Computed values

lutetium molybdate (Lu<sub>2</sub>Mo<sub>3</sub>O<sub>12</sub>) (C2/c) | r2SCAN | formation energy -2.70 eV per atom
U<sub>2</sub>Ba<sub>2</sub>Cs<sub>2</sub>O<sub>9</sub> (P1), spin polarisation off | r2SCAN | density 6.89 g/cm³ | cohesive energy 5.84 eV/atom
double perovskite FeCoSr<sub>2</sub>O<sub>6</sub> (Fm-3m) | r2SCAN+U | volume 11.3 Å³ per atom
Ni5ThH6 (P3m1, No. 156) | r2SCAN | largest atomic moment 0.56 μB | magnetisation 0.00 T | size of the spin polarisation at Fermi level 0.0 % | lead of parallel spins over the best other order -11 meV per magnetic atom
NiLaCaN<sub>2</sub> (Cmcm), spin polarisation off | r2SCAN | shear modulus 32 GPa | Young's modulus 86 GPa
VMoP2 (P63/mmc) | r2SCAN | volume 13.8 Å³ per atom
Mo<sub>2</sub>Y<sub>5</sub>O<sub>12</sub> (C2/m) | r2SCAN | density 5.56 g/cm³ | energy above competing phases 35 meV/atom | cohesive energy 6.79 eV/atom
Rh<sub>5</sub>Ni<sub>2</sub>Li<sub>8</sub>B<sub>4</sub> (Amm2) | r2SCAN | density 5.62 g/cm³ | energy above competing phases 33 meV/atom | cohesive energy 4.23 eV/atom | states at Fermi level 0.20 per eV per atom
Ru<sub>3</sub>TaB (Pm-3m) | PBE | formation energy -0.32 eV per atom
PdSr<sub>2</sub>N<sub>2</sub> (Cmc2<sub>1</sub>) | HSEsol | volume 15.6 Å³ per atom
rock-salt gadolinium monosulfide | r2SCAN+rVV10 | largest atomic moment 7.03 μB | magnetisation 0.00 T | size of the spin polarisation at Fermi level 0.0 % | lead of parallel spins over the best other order -51 meV per magnetic atom
BeCaLi<sub>2</sub>N<sub>2</sub> (Pnnm) | HSE06 | calculated least direct gap 3.73 eV